Simulation summary

Within LDA, BaCa2OSb2Sr (space group No. 107) is found to have a hole eff. mass (directional harmonic avg.) of 0.196 m0. Within r2SCAN, Br6KNa2Y (space group No. 146) (remark: doubtful) is found to have a hole eff. mass (directional harmonic avg.) of 6.489 m0.